When a Ga atom (with a share of the trapped electrons; neighbours O at 1.84, 1.91 and 1.95 Å; nearest metal Ga at 2.46 Å; 3.04 Å from the defect) at interstitial H (charge -1; as a hydroxyl; nearest metals Zn at 2.6 Å, In at 2.6 Å, In at 2.7 Å, Ga at 3.0 Å and In at 3.4 Å) in melt-quenched amorphous InGaZnO4 (quench rate 270 K/ps) is calculated with r²SCAN (remark: a learned potential made the glass; metals trap two of the electrons, and in HSE06 such forms are almost never as stable as charge +1), the change in atomic-sphere s occupancy Δn_s (same atom, with the defect minus without) is 0.11.